Relaxed structures from a DFT study of randomly placed Ar atoms on Ru sites in RuAl (Pm-3m); 6.1 per 100 lattice sites, or 12% of the Ru sites

They can include metastable forms, forms that only their symmetry keeps from distorting, and reference structures, such as a clean host or a free molecule. Many lattices were held, and may come from another functional. Learned potentials proposed many of the starting structures, and made any amorphous part.

A periodic cell (106 Al, 13 Ar and 93 Ru atoms), relaxed in PBEsol with the lattice free:
212
Lattice="-0.0293 -12.167 6.1026 3.048 -6.0721 -12.1967 15.0767 3.0528 2.9998" pbc="T T T"
Al 10.632 -4.585 -10.568
Al 4.604 -7.582 -10.483
Ru 2.919 -6.167 -9.19
Ru 9.126 -6.1 -9.169
Ru 12.162 -6.08 -9.161
Ru 2.966 -9.153 -9.077
Ru 6.058 -9.114 -9.112
Ru 6.079 -6.062 -9.071
Ru 17.994 -3.064 -9.133
Al 4.231 -4.634 -7.894
Al 7.834 -4.45 -7.913
Al 4.407 -7.66 -7.689
Al 7.727 -7.708 -7.748
Al 10.64 -4.574 -7.675
Al 4.558 -13.088 -7.575
Al 7.621 -10.581 -7.616
Al 10.639 -10.574 -7.604
Al 4.553 -10.504 -7.553
Al 10.616 -7.571 -7.647
Al 13.592 -7.603 -7.627
Al 13.466 -4.76 -7.469
Al 16.481 -4.576 -7.437
Ar 5.429 -15.224 -6.55
Ru 6.06 -9.003 -6.155
Ar 6.249 -5.949 -6.207
Ar 5.745 -3.324 -6.235
Ru 9.079 -3.021 -6.204
Ru 2.964 -12.126 -6.066
Ru 9.118 -12.13 -6.093
Ru 12.092 -12.054 -6.12
Ru 6.12 -12.012 -6.066
Ru 2.983 -9.076 -6.096
Ru 9.101 -9.063 -6.125
Ru 15.029 -9.132 -6.057
Ru 12.144 -9.046 -6.15
Ru 18.033 -8.979 -6.118
Ru 12.026 -6.13 -6.08
Ru 15.061 -6.077 -6.083
Ru 2.984 -6.048 -6.133
Ru 9.095 -6.012 -6.131
Ru 2.993 -3.059 -6.138
Ru 12.167 -3.074 -6.14
Ru 15.01 -3.002 -6.066
Ru 2.857 -15.225 -6.007
Al 10.744 -1.485 -4.855
Al 7.321 -13.825 -4.761
Al 10.793 -13.803 -4.782
Al 13.518 -13.53 -4.735
Al 7.531 -10.455 -4.707
Al 10.706 -10.435 -4.719
Al 10.638 -4.588 -4.654
Al 16.554 -1.493 -4.653
Al 7.511 -16.754 -4.558
Al 4.508 -10.581 -4.632
Al 4.464 -7.642 -4.612
Al 10.575 -7.59 -4.582
Al 13.56 -7.551 -4.559
Al 1.495 -4.578 -4.596
Al 13.556 -4.577 -4.564
Al 16.527 -4.544 -4.574
Al 13.562 -1.45 -4.608
Al 4.458 -16.903 -4.482
Al 4.428 -13.502 -4.526
Al 13.55 -10.567 -4.547
Al 16.432 -10.448 -4.457
Al 7.711 -7.664 -4.508
Al 16.506 -7.561 -4.529
Al 4.308 -4.615 -4.403
Al 7.845 -4.45 -4.396
Ar 9.218 -12.262 -3.294
Ru 3.029 -15.173 -3.159
Ru 9.136 -15.123 -3.164
Ru 6.077 -12.18 -3.172
Ru 6.065 -9.099 -3.188
Ru 6.133 -5.968 -3.193
Ru 6.003 -15.217 -3.123
Ru 12.143 -15.205 -3.098
Ru 2.918 -12.065 -3.058
Ru 12.078 -12.147 -3.102
Ru 15.055 -12.121 -3.07
Ru 3.014 -9.067 -3.105
Ru 9.118 -9.124 -3.06
Ru 12.068 -9.075 -3.063
Ru 3.006 -6.165 -3.071
Ru 9.101 -6.087 -3.056
Ru 12.043 -6.027 -3.08
Ru 15.043 -6.033 -3.062
Ru 6.053 -2.983 -3.065
Ru 12.063 -2.964 -3.104
Ru 15.046 -3.001 -3.107
Ar 14.719 -15.297 -2.972
Ru 15.008 -9.019 -3.006
Ru 3.038 -3.078 -3.027
Ar 9.141 -2.566 -2.946
Al 4.795 -7.494 -1.904
Al 4.623 -10.706 -1.795
Al 4.43 -13.558 -1.737
Al 1.448 -10.583 -1.659
Al 7.469 -10.544 -1.678
Al 1.298 -7.554 -1.714
Al 1.569 -4.651 -1.68
Al 7.444 -13.707 -1.609
Al 13.535 -10.605 -1.567
Al 16.523 -10.576 -1.554
Al 7.569 -7.568 -1.595
Al 13.514 -7.513 -1.564
Al 16.55 -7.52 -1.577
Al 4.616 -4.527 -1.646
Al 13.563 -4.522 -1.588
Al 16.522 -4.524 -1.606
Al 1.603 -1.625 -1.614
Al 13.559 -1.507 -1.579
Al 10.708 -13.836 -1.515
Al 10.656 -10.46 -1.492
Al 10.594 -7.563 -1.537
Al 7.46 -4.625 -1.469
Al 10.603 -4.616 -1.527
Al 4.473 -1.573 -1.475
Al 16.543 -13.614 -1.45
Al 13.478 -13.5 -1.436
Al 10.804 -1.441 -1.336
Al 7.282 -1.599 -1.197
Ru 9.055 -12.207 -0.239
Ar 3.267 -8.932 -0.152
Ru 2.983 -12.242 -0.075
Ru 5.901 -12.098 -0.114
Ru 11.979 -12.105 -0.117
Ru 9.046 -9.067 -0.06
Ru 15.011 -9.083 -0.084
Ru 5.969 -9.025 -0.136
Ru 15.033 -6.06 -0.065
Ru 9.05 -6.013 -0.08
Ru 12.045 -6.008 -0.054
Ru 12.031 -3.099 -0.061
Ru 15.04 -2.985 -0.092
Ru 15.086 -0.019 -0.101
Ru 15.041 -12.12 -0.024
Ru 12.117 -9.036 0.009
Ru 5.999 -6.113 0.027
Ru 3.006 -3.153 0.037
Ru 9.036 -3.04 0.005
Ru 9.06 -0.129 0.015
Ru 5.935 -3.145 0.065
Ru 2.984 -0.202 0.113
Ru 5.945 -0.032 0.09
Ru 12.093 0.005 0.106
Ar 3.314 -6.298 0.237
Al 7.54 -10.663 0.878
Al 7.354 -13.683 1.113
Al 13.413 -10.765 1.339
Al 16.658 -10.73 1.315
Al 10.578 -10.566 1.326
Al 10.44 1.405 1.35
Al 13.55 1.57 1.344
Al 7.672 -7.464 1.416
Al 10.569 -7.464 1.42
Al 13.472 -7.412 1.4
Al 13.478 -1.669 1.356
Al 4.519 -10.775 1.536
Al 1.593 -10.656 1.535
Al 7.581 -4.555 1.499
Al 10.553 -4.556 1.518
Al 13.547 -4.52 1.46
Al 10.562 -1.594 1.519
Al 1.588 -13.781 1.621
Al 4.371 -13.629 1.571
Al 4.545 -1.587 1.614
Al 7.549 -1.551 1.553
Al 1.32 -7.595 1.74
Al 4.646 -4.451 1.743
Al 1.57 -4.598 1.775
Al 5 -7.842 1.936
Ar 14.851 -9.247 2.933
Ru 5.983 -12.389 3.037
Ru 12.015 -12.132 3
Ru 15.068 -12.138 2.998
Ar 8.674 -12.029 2.992
Ru 11.931 -9.092 2.977
Ru 9.269 -8.975 3.001
Ru 9.071 -6.031 3.032
Ru 12.103 -6.036 3.021
Ru 15.103 -5.975 3.049
Ru 9.067 -3.036 3.046
Ru 12.067 -3.012 3.014
Ru 15.079 -3.035 3.043
Ru 12.037 -0.042 3.036
Ru 3.006 -12.137 3.061
Ar 6.859 -9.777 3.068
Ru 3.268 -9.146 3.056
Ru 3.114 -6.171 3.062
Ru 6.132 -6.026 3.088
Ru 6.148 -3.032 3.06
Ar 14.982 -0.119 3.088
Ar 0.271 -9.169 3.646
Al 10.57 -4.529 4.521
Al 13.484 -4.476 4.548
Al 13.414 -10.795 4.641
Al 10.631 -10.661 4.634
Al 4.635 -7.493 4.626
Al 7.64 -7.473 4.63
Al 13.457 -7.45 4.603
Al 10.586 -7.444 4.568
Al 1.461 -11.252 4.677
Al 4.5 -10.828 4.67
Al 13.342 -1.622 4.688
Al 7.492 -10.719 5.171
Ru 15.019 -9.207 6.038
Ru 9.137 -9.136 5.977
Ru 12.065 -9.066 5.982
Ru 12.055 -5.998 6.141
Ru 5.98 -9.085 6.166
Al 13.386 -7.693 7.654

A periodic cell (106 Al, 13 Ar and 93 Ru atoms), relaxed in PBEsol with the lattice free:
212
Lattice="-3.0421 6.1166 -12.0407 3.0182 -12.2357 -6.0156 -15.1253 -3.0571 -0.0208" pbc="T T T"
Ru -0.089 -6.098 -17.948
Al -13.637 -7.477 -16.692
Al -7.7 -4.797 -16.663
Al -1.661 -4.428 -16.689
Al -4.486 -7.678 -16.586
Al -10.739 -7.505 -16.617
Al -7.411 -7.547 -16.641
Al -4.307 -4.899 -16.634
Ar -12.256 -3.409 -15.276
Ar -5.851 -3.181 -15.192
Ru -9.087 -6.125 -15.098
Ru -5.992 -6.091 -15.089
Ru -15.227 -6 -15.113
Ru -12.172 -6.015 -15.138
Ru -15.216 -3.083 -15.132
Ru -8.978 -3.116 -15.092
Ru -3.079 -3.033 -15.064
Ru -2.94 -6.126 -15.019
Ar -0.192 -6.084 -14.955
Ru -12.266 -9.059 -14.948
Ar -9.022 -9.081 -14.736
Al -13.615 -10.943 -13.591
Al -13.665 -7.318 -13.556
Al -10.674 -1.821 -13.617
Al -13.697 -1.664 -13.558
Al -1.606 -7.839 -13.452
Al -4.474 -7.602 -13.526
Al -7.402 -7.401 -13.469
Al -10.767 -7.347 -13.529
Al -10.435 -4.641 -13.488
Al -1.587 -1.518 -13.46
Al -4.48 1.542 -13.491
Al -7.611 -4.651 -13.419
Al -4.371 -4.721 -13.393
Al -13.858 -4.635 -13.446
Al -1.654 -4.392 -13.416
Al -7.445 -1.664 -13.374
Al -16.744 -1.623 -13.373
Al -4.438 -1.409 -13.401
Al -7.351 1.65 -13.443
Ru -9.174 -9.127 -12.168
Ru -6.099 -9.085 -12.16
Ru 0.026 -9.17 -12.07
Ru 0.022 -6.103 -12.071
Ru -9.087 -3.041 -12.064
Ru -3.033 -9.202 -12.024
Ru -9.093 -6.161 -12.043
Ru -2.892 -6.156 -12.031
Ru -15.21 -6.118 -12.017
Ru -5.985 -6.035 -12.017
Ru -12.155 -5.889 -12.027
Ru -12.14 -3.164 -11.976
Ru -15.143 -3.031 -12.047
Ru -3.109 -3.016 -11.972
Ru -15.137 -0.009 -12.046
Ru -9.068 -0.019 -12.014
Ru -6.063 -0.015 -12.036
Ru -9.012 2.994 -12.039
Ru -5.991 3.032 -12.017
Ru -15.208 3.067 -11.953
Ru -3.003 3.06 -12.011
Ru -5.987 -3.107 -11.885
Ru -3.048 0.004 -11.938
Ar -12.295 -9.177 -11.809
Ru -12.115 3.091 -11.794
Ar -12.127 -0.226 -11.709
Al -7.627 -10.451 -10.779
Al -4.655 -10.422 -10.752
Al -1.451 -7.7 -10.584
Al -7.56 -7.601 -10.57
Al -4.556 -7.614 -10.594
Al -16.63 1.444 -10.582
Al -4.624 4.441 -10.61
Al -10.502 -10.817 -10.536
Al -10.531 -7.515 -10.48
Al -13.756 -7.403 -10.451
Al -13.762 -4.573 -10.457
Al -10.504 -4.584 -10.484
Al -7.609 -4.602 -10.541
Al -4.449 -4.644 -10.5
Al -1.55 -4.56 -10.513
Al -16.646 -1.535 -10.533
Al -7.545 -1.548 -10.504
Al -4.559 -1.477 -10.466
Al -1.551 -1.521 -10.517
Al -7.514 1.529 -10.513
Al -4.586 1.504 -10.523
Al -10.38 1.605 -10.498
Al -13.747 -10.931 -10.434
Al -13.825 -1.71 -10.382
Al -10.403 -1.726 -10.409
Al -13.838 1.648 -10.425
Ru 0.057 -6.088 -9.172
Ru -12.11 -12.253 -9.092
Ru -12.123 -9.169 -9.147
Ru -3.041 -9.156 -9.071
Ru -9.095 -9.139 -9.095
Ru -6.071 -9.13 -9.063
Ru -2.963 -6.238 -9.105
Ru -12.131 -6.089 -9.096
Ru -9.092 -6.146 -9.057
Ru -6.066 -6.074 -9.075
Ru -12.123 -3.066 -9.083
Ru -15.143 0.002 -9.074
Ru -12.108 -0.049 -9.142
Ru -9.104 0.012 -9.09
Ru -3.013 0.049 -9.056
Ru -0.098 -9.255 -9
Ru -15.239 -3.094 -8.979
Ru -9.015 -3.104 -8.973
Ru -6.032 -3.077 -9.035
Ru -3.05 -3.055 -9.002
Ru -0.108 -3.016 -8.985
Ru -6.072 -0.001 -8.982
Ru -3.071 2.992 -9.049
Ru -9.018 3.124 -9.013
Ru -6.048 3.056 -9.018
Ar -8.795 -12.25 -8.824
Al -1.365 -7.505 -7.723
Al -4.321 -4.812 -7.736
Al 1.488 -10.733 -7.559
Al -13.641 -7.619 -7.629
Al -10.641 -7.614 -7.579
Al -4.645 -7.55 -7.638
Al 1.485 -7.639 -7.604
Al -7.71 -4.76 -7.637
Al -13.685 -4.582 -7.589
Al -10.625 -4.639 -7.59
Al -1.503 -4.639 -7.601
Al -13.646 -1.553 -7.573
Al -10.615 -1.547 -7.585
Al -7.667 -1.415 -7.621
Al -4.414 -1.358 -7.645
Al -10.735 -13.882 -7.457
Al -1.369 -10.81 -7.541
Al -10.762 -10.576 -7.546
Al -7.585 -7.587 -7.54
Al -1.584 -1.515 -7.506
Al -13.69 1.284 -7.52
Al -10.442 1.363 -7.461
Al -7.574 1.537 -7.542
Al -4.545 1.513 -7.517
Al -1.565 1.525 -7.527
Al -7.474 -10.378 -7.383
Al -4.562 -10.428 -7.37
Ar -5.816 -3.264 -6.443
Ru -12.21 -12.255 -6.157
Ru -6.036 -12.256 -6.201
Ru -9.081 -12.168 -6.151
Ru -0.008 -6.106 -6.155
Ru -9.106 -3.115 -6.152
Ru 0.082 -12.312 -6.076
Ru -2.996 -12.224 -6.113
Ru -9.134 -9.152 -6.084
Ru -12.161 -9.124 -6.085
Ru -12.192 -6.079 -6.123
Ru -12.186 -3.119 -6.131
Ru -2.969 -3.119 -6.076
Ru -0.03 -3.055 -6.053
Ru -15.212 -3.037 -6.105
Ru -12.082 -0.008 -6.084
Ru -0.096 -9.118 -6.044
Ru -9.116 -6.13 -6.006
Ru -3.005 -6.111 -6.011
Ru -6.043 -6.034 -6.048
Ru -15.143 -0.109 -5.997
Ru -9.053 -0.053 -5.956
Ru -6.093 0.009 -6.004
Ru -3.069 -0.041 -5.995
Ru -6.04 -9.021 -5.907
Ar -2.776 -8.899 -5.83
Al -10.822 -10.831 -4.803
Al -7.498 -1.9 -4.778
Al -10.676 -1.788 -4.781
Al -7.408 -10.814 -4.702
Al -13.752 -7.723 -4.738
Al -10.693 -7.581 -4.719
Al -10.593 -4.521 -4.658
Al -13.784 -4.445 -4.699
Al 1.466 -7.625 -4.619
Al -7.579 -7.528 -4.552
Al -13.664 -1.635 -4.605
Al -4.412 1.592 -4.629
Al -7.717 -4.638 -4.528
Al -1.449 -4.57 -4.518
Al -4.363 -1.615 -4.504
Al -1.49 -1.547 -4.541
Al -1.543 1.478 -4.51
Al -4.739 -7.355 -4.394
Al -1.23 -7.301 -4.444
Al -4.332 -4.615 -4.438
Ar -9.069 -0.103 -3.153
Ar -6.313 0.053 -3.213
Ar -12.414 -6.082 -3.051
Ru -9.235 -6.148 -2.954
Ru -2.915 -6.134 -2.957
Ru 0.132 -6.036 -2.953
Ru -15.11 -3.079 -3.035
Ru -12.102 -3.061 -3.021
Ru -9.088 -3.127 -3.012
Ru -6.03 -3.088 -3.042
Ru -2.945 -3.074 -3.011
Ru 0.052 -3.062 -3.005
Ru -2.963 -0.053 -3.018
Ar -6.111 -5.947 -2.496
Al -4.415 -1.636 -1.464
Al -1.452 -1.574 -1.505
Al -10.619 -4.468 -1.414
Al -13.745 -4.432 -1.358
Al -7.731 -4.395 -1.342
Al -10.578 -1.822 -1.287
Al -7.51 -1.759 -1.327

A periodic cell (106 Al, 13 Ar and 93 Ru atoms), relaxed in PBEsol with the lattice free:
212
Lattice="0.0086 -6.0163 12.3425 -9.0642 9.0484 6.1769 -12.0206 -8.9908 -3.0777" pbc="T T T"
Al -13.371 -7.506 -1.547
Al -10.611 -7.41 -1.419
Al -7.711 -4.576 -0.989
Ru -6.054 -2.993 -0.015
Ru -12.034 -9.023 0.085
Ru -15.044 -5.989 0.067
Ru -12.159 -6.015 0.102
Ru -9.176 -6.019 0.149
Ru -9.131 -2.932 0.105
Al -4.447 -1.399 0.862
Al -1.252 -1.412 1.272
Al -7.721 -1.406 1.386
Al -16.541 -4.49 1.573
Al -13.541 -4.419 1.63
Al -10.606 -4.449 1.626
Al -7.599 -4.427 1.643
Al -13.565 -1.484 1.555
Al -10.625 -1.365 1.604
Al -10.603 -7.453 1.661
Al -13.476 -7.41 1.758
Ru -9.057 -9.019 3.035
Ru -9.03 -5.915 3.125
Ru -5.997 -5.872 3.09
Ru -15.1 -2.93 3.127
Ru -12.067 -2.934 3.14
Ru -9.095 -2.842 3.091
Ar -2.791 -2.78 3.055
Ar -5.484 -2.346 3.062
Ru -15.023 -0.065 3.13
Ar -17.518 0.303 3.131
Ar -5.96 0.316 3.073
Ru -6.007 2.981 3.108
Ru -12.003 -8.939 3.182
Ru -15.006 -5.897 3.198
Ru -12.045 -5.903 3.161
Ru -17.968 -3.031 3.175
Ar -3.283 -0.13 3.154
Ru -12.135 0.046 3.151
Ru -9.015 0.017 3.174
Ru -8.974 2.976 3.165
Al -10.497 -10.513 4.549
Al -7.589 -7.537 4.46
Al -7.657 -4.304 4.488
Al -10.503 -7.4 4.571
Al -10.547 -4.408 4.626
Al -13.495 -10.49 4.68
Al -13.516 -7.429 4.679
Al -4.325 -4.551 4.672
Al -16.528 -4.491 4.74
Al -13.554 -4.408 4.659
Al -19.601 -1.527 4.688
Al -13.547 -1.491 4.702
Al -10.582 -1.446 4.698
Al -10.555 1.505 4.687
Al -10.491 4.476 4.672
Al -7.514 4.504 4.668
Al -13.524 1.502 4.771
Al -7.627 1.605 4.839
Al -13.443 4.446 4.829
Al -16.497 -1.615 4.862
Al -7.711 -1.495 4.895
Al -1.328 -1.473 4.963
Al -4.502 1.737 4.992
Al -16.665 1.537 5.265
Al -4.551 -1.501 5.357
Ru -9.005 -8.94 6.021
Ru -12.003 -12.024 6.116
Ru -11.913 -8.897 6.082
Ru -12.062 -5.916 6.13
Ru -9.039 -5.949 6.124
Ru -15.004 -8.979 6.214
Ru -15.022 -5.985 6.2
Ar -5.978 -5.814 6.175
Ru -18.118 -2.973 6.199
Ru -15.035 -3.029 6.246
Ru -12.06 -2.98 6.193
Ru -9.072 -3.036 6.225
Ru -15.073 0.021 6.183
Ru -12.049 0.017 6.219
Ru -9.071 0.049 6.239
Ru -12.008 2.988 6.227
Ru -9.035 3.036 6.21
Ru -12.015 6.013 6.17
Ru -9.016 6.011 6.163
Ru -6.079 -3.079 6.309
Ru -3.012 -3.062 6.276
Ru -18.213 -0.007 6.311
Ru -6.079 0.055 6.308
Ru -2.991 0.057 6.325
Ru -15.083 3.071 6.313
Ru -6.064 3.072 6.265
Al -10.569 -10.52 7.488
Al -13.283 -10.293 7.481
Al -7.511 -7.439 7.491
Al -10.623 -7.344 7.553
Al -13.512 4.414 7.606
Al -10.453 4.44 7.629
Al -16.564 -7.513 7.664
Al -13.491 -7.48 7.674
Al -16.597 -4.541 7.678
Al -13.534 -4.543 7.726
Al -10.568 -4.512 7.712
Al -1.548 -4.509 7.703
Al -16.579 -1.462 7.689
Al -13.572 -1.479 7.672
Al -10.528 -1.496 7.691
Al -13.544 1.532 7.708
Al -10.523 1.547 7.736
Al -19.649 -1.519 7.801
Al -7.577 -1.513 7.763
Al -16.64 1.591 7.846
Al -7.574 1.586 7.755
Al -4.527 1.561 7.795
Al -7.567 4.548 7.756
Al -4.537 -7.642 7.907
Al -7.68 -4.44 7.856
Al -4.399 -4.415 7.93
Al -4.511 -1.518 7.907
Ru -15.113 -3.055 9.12
Ru -11.95 -11.909 9.235
Ru -14.999 -9.001 9.23
Ru -15.088 -6.105 9.183
Ru -9 -6.098 9.212
Ru -3.002 -6.069 9.217
Ru -18.073 -6.041 9.217
Ru -12.026 -6.027 9.248
Ru -18.042 -2.965 9.173
Ru -12.06 -2.989 9.204
Ru -9.069 -3.018 9.245
Ru -12.042 -0.002 9.18
Ru -6.076 0.042 9.238
Ru -15.098 0.092 9.16
Ru -9.014 0.064 9.217
Ru -9.132 -11.747 9.306
Ar -6.461 -9.579 9.329
Ru -12.046 -8.986 9.266
Ar -9.074 -8.962 9.266
Ru -6.115 -6.046 9.273
Ru -6.06 -3.036 9.288
Ru -2.923 -3.003 9.347
Ru -12.037 3.043 9.272
Ru -6.062 3.012 9.274
Ru -9.04 3.087 9.268
Ru -9.095 6.056 9.292
Al -13.763 -1.505 10.398
Al -10.342 -1.45 10.497
Al -13.571 1.564 10.541
Al -13.681 -4.634 10.586
Al -10.454 -4.626 10.615
Al -1.305 -4.628 10.631
Al -16.551 -4.532 10.621
Al -19.449 -4.391 10.596
Al -16.581 -1.474 10.614
Al -4.634 -1.433 10.629
Al -4.508 -7.515 10.678
Al -4.581 -4.537 10.699
Al -10.445 1.598 10.677
Al -16.529 -7.564 10.773
Al -13.542 -7.502 10.806
Al -7.611 -4.452 10.81
Al -7.576 -1.479 10.755
Al -7.537 1.491 10.783
Al -7.561 4.508 10.818
Al -10.464 4.419 10.948
Al -10.681 -10.551 11.039
Al -13.385 -10.378 10.985
Al -10.664 -7.369 10.959
Al -7.544 -7.298 11.033
Ar -2.696 -2.647 12.146
Ru -18.105 -6.073 12.225
Ru -2.876 -5.911 12.173
Ru -18.131 -3.017 12.226
Ar -11.924 -2.975 12.23
Ru -14.934 -2.929 12.169
Ar -12.059 -0.269 12.163
Ru -14.993 0.029 12.182
Ru -15.021 -9.072 12.318
Ru -15.033 -6.042 12.299
Ru -6.017 -5.88 12.321
Ru -9.193 -2.926 12.313
Ru -6.096 -2.945 12.305
Ru -5.933 -0.095 12.255
Ru -12.027 -8.921 12.432
Ru -12.109 -5.927 12.368
Ru -9.133 -5.896 12.365
Ru -9.084 0.011 12.359
Ru -9.032 2.925 12.362
Ru -12.032 2.959 12.374
Ru -9.068 5.966 12.401
Al -16.526 -4.486 13.25
Al -16.627 -1.512 13.29
Al -4.396 -4.212 13.557
Al -7.348 1.257 13.638
Al -16.457 -7.635 13.72
Al -7.692 -4.341 13.73
Al -13.623 -4.58 13.945
Al -19.517 -4.302 13.913
Al -7.546 -1.524 13.881
Al -10.686 1.385 13.913
Al -13.61 -1.571 14.016
Al -4.619 -1.456 13.985
Al -10.492 -4.569 14.097
Al -10.358 -1.509 14.182
Ar -8.723 2.764 15.208
Ru -20.911 -5.888 15.404
Ar -15.849 -3.314 15.466
Ru -12.101 -2.996 15.505
Ru -12.046 -0.09 15.507
Ru -8.962 0.033 15.457
Ru -6.068 -0.018 15.452
Al -10.562 1.432 17.009
Al -7.389 1.365 17.168
